Calculated properties

At the PET-OMAD-S (machine-learned potential) level, Y2Pt3PdSn2 (space group P3m1) shows a stiffness matrix element C44 of 51.16 GPa, a VRH Poisson's ratio of 0.324, a polycrystalline longitudinal elastic wave velocity v_l of 4.132 km/s, a transverse wave speed c_T in a polycrystalline solid of 2.108 km/s and a Debye temperature (elastic) of 260.5 K.
According to MACE-MPA-0 (machine-learned potential), Cd2Be3Se5 (cadmium beryllium selenide) (space group I-4m2) has a stiffness matrix element C44 of 30.50 GPa, a VRH Poisson's ratio of 0.307, a polycrystalline longitudinal elastic wave velocity v_l of 4.435 km/s, a transverse wave speed c_T in a polycrystalline solid of 2.342 km/s and a Debye temperature (elastic) of 278.8 K.